With HSE06 hybrid DFT, we obtain for tetragonal Al$_{2}$GaHf (space group #139) (remark: without LO-TO splitting) an ω$_{max}$(Γ) of 308 cm⁻¹.
With rVV10, we obtain for B2BrI5 (space group Pm) (at 2 GPa) (remark: without LO-TO splitting) an ω$_{max}$(Γ) of 713 cm⁻¹.
Calculations on MgZrIrCo (space group F-43m) (+3% biaxial strain in the (110) plane, other dimensions held) with DFT (PBEsol) (remark: without LO-TO splitting) yield an ω$_{max}$(Γ) of 298 cm⁻¹.
Calculations on monoclinic Al$_{4}$SiGe$_{3}$P$_{4}$ (space group #8) (+1% equibiaxial strain in (001)) with r2SCAN meta-GGA (remark: without LO-TO splitting) yield an ω$_{max}$(Γ) of 432 cm⁻¹.